Simulation summary

Within r2SCAN+rVV10, a-Sn<sub>0.7</sub>In<sub>0.2</sub>Zn<sub>0.1</sub>O<sub>1.8</sub> (remark: a learned potential made the glass) is found to have a mass per unit volume of 6.545 g/cm3, a tensile modulus of 116 GPa, a mean coordination of the cations of 5.68, a mean bond distance of 2.077 Å and a formation energy of -1.73 eV/atom.

Within r2SCAN+rVV10, a-Si<sub>0.54</sub>B<sub>0.38</sub>Zr<sub>0.08</sub>O<sub>1.81</sub> (remark: a learned potential made the glass) is found to have a mass per unit volume of 2.356 g/cm3, a tensile modulus of 51.2 GPa, a mean coordination of the cations of 3.71, a mean bond distance of 1.588 Å and a formation energy of -2.87 eV/atom.

Within r2SCAN+rVV10, a-Si<sub>0.8</sub>Zr<sub>0.15</sub>Mg<sub>0.05</sub>O<sub>1.95</sub> (remark: a learned potential made the glass) is found to have a mass per unit volume of 2.660 g/cm3, a tensile modulus of 76.2 GPa, a mean coordination of the cations of 4.25, a mean bond distance of 1.726 Å and a formation energy of -3.04 eV/atom.

a-Zr<sub>0.71</sub>Al<sub>0.29</sub>O<sub>1.855</sub> was studied in r2SCAN+rVV10 (remark: a learned potential made the glass), where its mass per unit volume equals 4.943 g/cm3, its tensile modulus equals 134 GPa, its mean coordination of the cations equals 5.96, its mean bond distance equals 2.058 Å and its formation energy equals -3.53 eV/atom.

a-In<sub>0.64</sub>Al<sub>0.36</sub>O<sub>1.5</sub> was studied in r2SCAN+rVV10 (remark: a learned potential made the glass), where its mass per unit volume equals 5.715 g/cm3, its tensile modulus equals 118 GPa, its mean coordination of the cations equals 5.20, its mean bond distance equals 2.044 Å and its formation energy equals -2.29 eV/atom.

amorphous Hf51La29Sc20 oxynitride with 50% N was studied in r2SCAN+rVV10 (remark: a learned potential made the glass), where its mass per unit volume equals 7.700 g/cm3, its tensile modulus equals 122 GPa, its mean coordination of the cations equals 5.79, its mean bond distance equals 2.261 Å and its formation energy equals -2.70 eV/atom.

Within r2SCAN+rVV10, a-La<sub>0.54</sub>Y<sub>0.36</sub>Sr<sub>0.1</sub>O<sub>x</sub>N<sub>y</sub> (N/(N+O) = 0.39) (remark: a learned potential made the glass) is found to have a mass per unit volume of 5.591 g/cm3, a tensile modulus of 76.3 GPa, a mean coordination of the cations of 5.44, a mean bond distance of 2.426 Å and a formation energy of -2.69 eV/atom.

Within r2SCAN+rVV10, a-Zn<sub>0.29</sub>Hf<sub>0.27</sub>In<sub>0.24</sub>Ga<sub>0.2</sub>O<sub>1.49</sub> (remark: a learned potential made the glass) is found to have a mass per unit volume of 6.937 g/cm3, a tensile modulus of 102 GPa, a mean coordination of the cations of 5.13, a mean bond distance of 2.047 Å and a formation energy of -2.37 eV/atom.